r2SCAN gives K4Si2AsP3 (Cm) a speed of sound (shear waves, polycrystal) of 2.439 km s⁻¹ and a θD^el of 267.1 K. PBEsol+D3 predicts that a neutral missing gallium atom (next to 3 As and 1 P) in Ga5P3As2 (Imm2) (50-atom cell, μi = μi(pure element)) (remark: doubtful: it includes the strain energy of another functional's geometry) has a defect formation enthalpy ΔHf of 3.43 eV. HSE06+D3 gives a sheet of Hf2S3Te (Pm) (2 layers) (remark: doubtful) an electron affinity (EA) of 4.85 eV. r2SCAN gives neutral antisite tantalum on the tungsten sublattice (8-fold site) in MoW2Ta (P4mm) (32-atom cell, μi = μi(pure element)) a defect formation enthalpy ΔHf of -0.24 eV.